Simulation summary

## florenskyite (TiFeP)
r2SCAN meta-GGA results
density: 5.93 g/cm³
energy above competing phases: 16 meV/atom
cohesive energy: 5.23 eV/atom
states at Fermi level: 0.58 per eV per atom

## GaIr2O6 (space group P42/mnm)
r2SCAN meta-GGA results
density: 9.77 g/cm³
energy above competing phases: -17 meV/atom
cohesive energy: 5.03 eV/atom
states at Fermi level: 0.36 per eV per atom

## Tm11Ir4In9 (space group Cmmm)
r2SCAN meta-GGA results
density: 10.89 g/cm³
energy above competing phases: -56 meV/atom
states at Fermi level: 0.46 per eV per atom

## Mn3Fe2 (space group R-3m)
r2SCAN meta-GGA results
density: 6.80 g/cm³
energy above competing phases: 157 meV/atom
cohesive energy: 3.65 eV/atom
states at Fermi level: 0.74 per eV per atom

## Hf3GaC (space group Cmcm)
r2SCAN meta-GGA results
density: 12.09 g/cm³
energy above competing phases: -32 meV/atom
cohesive energy: 6.68 eV/atom
states at Fermi level: 0.47 per eV per atom

## CoC4H2O4·3H2O (space group P-1)
r2SCAN+rVV10 results
density: 2.08 g/cm³
energy above competing phases: 110 meV/atom
cohesive energy: 4.61 eV/atom

## In2AlN3 (space group P63mc), spin-restricted
r2SCAN meta-GGA results
density: 5.98 g/cm³
cohesive energy: 4.29 eV/atom

## WFe14Al (space group P4/mmm)
r2SCAN meta-GGA results
density: 8.57 g/cm³
energy above competing phases: 37 meV/atom
cohesive energy: 4.82 eV/atom
states at Fermi level: 0.51 per eV per atom

## MgZr6O12 (space group R-3)
r2SCAN meta-GGA results
density: 5.68 g/cm³
energy above competing phases: 66 meV/atom
cohesive energy: 7.19 eV/atom
states at Fermi level: 0.20 per eV per atom

## Sr3MgSb2O9 (space group P-3m1)
r2SCAN meta-GGA results
density: 5.87 g/cm³
energy above competing phases: -16 meV/atom
cohesive energy: 5.05 eV/atom

## Co8N (space group Fm-3m)
r2SCAN meta-GGA results
density: 8.75 g/cm³
energy above competing phases: 86 meV/atom
cohesive energy: 4.65 eV/atom
states at Fermi level: 0.77 per eV per atom

## ordered GeTe0.75S0.25 (space group P2/c)
r2SCAN+rVV10 results
density: 5.70 g/cm³
energy above competing phases: 79 meV/atom
cohesive energy: 3.40 eV/atom

## CuTaO3 (space group C2/m)
r2SCAN meta-GGA results
density: 7.07 g/cm³
energy above competing phases: 42 meV/atom
cohesive energy: 6.35 eV/atom

## BaMn2F6 (space group P-31m)
r2SCAN+U results
density: 3.99 g/cm³
energy above competing phases: 26 meV/atom

## NbNiAs (space group Pnma)
r2SCAN meta-GGA results
density: 8.87 g/cm³
energy above competing phases: -17 meV/atom
cohesive energy: 5.24 eV/atom
states at Fermi level: 0.15 per eV per atom

## double perovskite barium nickel tungstate
r2SCAN+U results
density: 7.70 g/cm³
energy above competing phases: -31 meV/atom

## Fe3Al2B2 (space group Cmmm)
r2SCAN meta-GGA results
density: 5.77 g/cm³
energy above competing phases: 29 meV/atom
cohesive energy: 5.06 eV/atom
states at Fermi level: 0.34 per eV per atom

## RbSm2Ag3Se5 (space group Cmcm)
r2SCAN+rVV10 results
density: 6.42 g/cm³
energy above competing phases: -16 meV/atom

## brownmillerite Sr2In2O5 (space group Ima2)
r2SCAN meta-GGA results
density: 5.73 g/cm³
energy above competing phases: 46 meV/atom
cohesive energy: 4.87 eV/atom

## Sr3Ni7N4 (space group Immm)
r2SCAN meta-GGA results
density: 5.49 g/cm³
states at Fermi level: 0.36 per eV per atom

## Rh2AgZn3 (space group P4/mmm)
r2SCAN meta-GGA results
density: 10.08 g/cm³
cohesive energy: 3.38 eV/atom
states at Fermi level: 0.235 per eV per atom

## SrNb4O6 (space group P4/mmm)
r2SCAN meta-GGA results
density: 6.52 g/cm³
energy above competing phases: 12 meV/atom
cohesive energy: 6.69 eV/atom
states at Fermi level: 0.21 per eV per atom

## Cs3Bi (space group Fm-3m)
r2SCAN meta-GGA results
density: 4.91 g/cm³
energy above competing phases: -81 meV/atom
cohesive energy: 1.58 eV/atom
experimental value: density = 4.92 g/cm³ (β)

## Li3Ho5S8 (space group I4/mmm)
r2SCAN meta-GGA results
density: 5.72 g/cm³
energy above competing phases: 9 meV/atom
states at Fermi level: 0.18 per eV per atom

## SrAl2As2O7 (space group R32)
r2SCAN meta-GGA results
density: 3.63 g/cm³
energy above competing phases: 1 meV/atom
cohesive energy: 5.41 eV/atom

## NaAlPH (space group P3m1)
r2SCAN meta-GGA results
density: 1.94 g/cm³
energy above competing phases: 20 meV/atom
cohesive energy: 3.17 eV/atom

## Ti2NbZn (space group I4/mmm)
r2SCAN meta-GGA results
density: 6.42 g/cm³
energy above competing phases: 55 meV/atom
cohesive energy: 4.40 eV/atom
states at Fermi level: 0.85 per eV per atom

## Al2TiN3 (space group P-3m1)
r2SCAN meta-GGA results
density: 4.58 g/cm³
energy above competing phases: 202 meV/atom
cohesive energy: 5.90 eV/atom
states at Fermi level: 0.19 per eV per atom

## rocksalt lithium chloride
r2SCAN+rVV10 results
density: 2.15 g/cm³
energy above competing phases: -2022 meV/atom
cohesive energy: 3.59 eV/atom
experimental value: density = 2.074 g/cm³ (NaCl structure), cohesive energy = 689.66 kJ/mol (298 K)

## Ag2HgTeBr2 (space group Cmc21)
r2SCAN+rVV10 results
density: 6.97 g/cm³
energy above competing phases: 33 meV/atom
cohesive energy: 2.43 eV/atom

## Ti2BC (space group Cmcm)
r2SCAN meta-GGA results
density: 4.68 g/cm³
energy above competing phases: 34 meV/atom
cohesive energy: 6.74 eV/atom
states at Fermi level: 0.36 per eV per atom

## CaMn3Al9 (space group C2/m)
r2SCAN meta-GGA results
density: 3.57 g/cm³
energy above competing phases: 3 meV/atom
cohesive energy: 3.66 eV/atom
states at Fermi level: 0.39 per eV per atom